First-principles data

- orthorhombic Rb2TiF5 (Immm, #71): PBEsol+DMFT maximum PM-phase persistent d-shell moment 0.981 Bohr magnetons, max. instantaneous d moment 1.212 Bohr magnetons
- tetragonal NiAuIn4 (P4/mmm, #123), (101) slab, d_slab = 7.3 Å: r2SCAN+rVV10 electronic density of states near the Fermi level (within about 0.2 eV) 0.487 states/eV per atom
- triclinic Ca4LaY3Te7S (P1, #1), small pair separation: r2SCAN electronic density of states near the Fermi level (within about 0.4 eV) 0.411 states/eV per atom, pair binding energy (negative = bound) -0.140 eV
- LiSr3IrO6 (R-3c), Ba substituting for Sr, 1 in 12: r2SCAN (remark: doubtful: the cells may differ in a second way, such as a distortion that only some of them made, so their differences needn't come from the stated change) electronic density of states near the Fermi level (within about 0.4 eV) 0.245 states/eV per atom, DOS spin polarization near E_F -83.22 %
- orthorhombic Ag2SnTe3 (Fdd2, #43): r2SCAN calculated widest gap in the density of states around E_F 0.595 eV [measured: Ag2SnTe3 (phase not stated): band gap = 0.08 eV (thermal gap, transport)]
- orthorhombic ZrNbO4F (P2221, #17), S_O (next to 1 Nb), 1/16 substitution: r2SCAN+D3(BJ)-ATM substitution energy E_sub 3.4 eV
- monoclinic CdHg6SeTe4S2 (Cm, #8): Stillinger-Weber (force field) S-wave velocity of the polycrystalline material 1.515 km/s, Debye temperature from elastic constants 162.7 K
- PbSnS2 (R3m), Br substituting for S (6-fold site), 1 in 14: r2SCAN+rVV10 substitution energy E_sub 0.4 eV